crystal	symmetry	functional	harmonic average of the effective mass of holes over crystal directions [m_e]
InSc4N5	I4/m	r²SCAN	0.452